Within GGA-PBEsol, Au2La3N [Cmcm, orthorhombic] is found to have a density of 9.08 g/cm³, an energy above competing phases of 35 meV/atom and a states at Fermi level of 0.61 per eV per atom.